Calculated properties

[PBEsol+U] intermetallic MgEr2 (I4/mmm): volume = 32.8 Å³/atom
[LDA] Al2 As3 Ga3 P2 (Cm), neutral P vacancy (site 2 of 2), supercell size: 30 atoms, reference: pure elements (remark: doubtful: it includes the strain energy of another functional's geometry): formation energy = 3.62 eV
[r²SCAN] barium hafnium niobium oxide (Ba2HfNbO6) (Fm-3m): density of states within about 0.4 eV of the Fermi level = 0.249 states/eV per atom, shear modulus (Hill average) = 99.04 GPa, Young's modulus (Hill average) = 251.2 GPa, elastic constant C11 = 342.4 GPa, elastic constant C12 = 99.37 GPa, elastic constant C44 = 86.36 GPa
[r2SCAN+rVV10] MnNiSTe (R3m): density of states within about 0.2 eV of the Fermi level = 0.440 states/eV per atom, mean Fermi velocity = 4.218 10⁵ m/s, spin polarisation near the Fermi level = 33.09 %, largest spin moment on one atom = 4.096 μB
[r²SCAN] Ag2 S2 Se1 Te1 (Cc), Po replacing Te, 1 in every 8 substituted: substitution energy = -0.01 eV
[MS1] platinum aluminum germanide (PtAl4Ge) (P4/mmm), (101) surface plane, 13.8 Å thick film: work function = 3.93 eV
[PBEsol] intermetallic IrCo3 (P-6m2): density of states within about 0.2 eV of the Fermi level = 1.212 states/eV per atom, spin polarisation near the Fermi level = -28.10 %, largest spin moment on one atom = 1.739 μB
[PBEsol] Ge5 Se1 Sn1 Te5 (P1), Bi replacing Ge (site 4 of 5), 1 in every 10 substituted (remark: doubtful): substitution energy = 0.39 eV
[optB88-vdW] Cd1 Pb2 S2 Se1 (P1): mean electron effective mass = 0.26 m_e
[r2SCAN+D3(BJ)] Hg5 Se1 Te4 (I-4): volume = 33.6 Å³/atom
[HSE06] Ge2Si9C (Cm): calculated widest gap near the Fermi level = 0.951 eV, calculated gap between filled and empty levels = 0.951 eV
[PBEsol] Al3AsSb2 (P63mc): elastic Debye temperature = 301.6 K
[PET-MAD-S 1.6 (machine-learned potential)] cesium potassium lithium antimonide (CsKLiSb) (P21/m): transverse speed of sound in a polycrystal = 1.493 km/s, elastic Debye temperature = 146.2 K
[v2-sregTM] tantalum palladium nickel telluride (TaPdNiTe3), neutral Ta vacancy in a sheet, 36-atom simulation cell: density of states within about 0.4 eV of the Fermi level = 0.578 states/eV per atom
[LDA] chalcopyrite ZnSnP2 (I-42d), Re substituting for Zn, 1 in 8 (remark: doubtful: it includes the strain energy of another functional's geometry): substitution energy = 2.01 eV
[PET-OMat-S (machine-learned potential)] titanium tin selenide (TiSn4Se10), neutral Se vacancy (site 5 of 5) in a sheet, supercell size: 30 atoms, reference: pure elements: formation energy = 0.98 eV